With PBE+D3(BJ), we obtain for a sheet of rhombohedral BiSbSeTe2 (R3m) (N = 2 layers) an electron effective mass of 0.10 electron masses.